DFT results

With TASK, we obtain for substitutional In on the Pt site in L10 CoPt (No. 123) (In doping level: 25%) a density of states within about 0.4 eV of the Fermi level of 0.920 states/eV per atom, a spin polarisation near the Fermi level of -77.00 %, a net spin moment of the cell of 8.803 μB and a largest spin moment on one atom of 2.106 μB.

Calculations on orthorhombic CuAlSeTe (No. 24) with HSE06 yield a computed band gap of 1.91 eV.

Calculations on a thin film exposing the (100) face of RhCo2Pt (film thickness ~7 Å) with PBEsol yield a work function of 5.04 eV.

Calculations on Ca substituting for K (9-fold site) in KInBr3 (P-3) (1 in 8) with r²SCAN+D3(BJ)-ATM (remark: doubtful: it includes the strain energy of another functional's geometry) yield a substitution energy of -0.10 eV.

With PET-OMAD-S (machine-learned potential), we obtain for Pb3Hg3SeTe4S (Cm) a volume of 32.8 Å³ per atom.

Calculations on a thin film exposing the (001) face of MoNiB2 (roughly 13 angstroms thick, using the ordered phase's crystallographic axes) with HSE12 yield a computed band gap of 0.00 eV.

Calculations on a neutral Cu monovacancy in rhombohedral copper disulfide (No. 166) (calculated in a cell of 24 atoms) with HSE06 yield a density of states within about 0.4 eV of the Fermi level of 0.346 states/eV per atom.

Calculations on the (100) orthorhombic Cu2SiSSe2 surface (No. 36) (d_slab = 5.7 Å) with MS-PBEl (remark: doubtful: it includes the strain energy of another functional's geometry) yield a surface energy of 0.06 J/m².